Calculated properties

β-Si3N4(0001) with 6.0 F and 6.0 NH per nm², after adsorbing 0.7 HF per nm², 1.50 nm² cell by r2SCAN+rVV10 (remark: from a provisional projection) -> average ICOHP of the H-F bonds for added H coordinated to 1 F -9.50 eV, ICOBI bond index of the H–F bonds, averaged over added H with F coordination number 1 0.67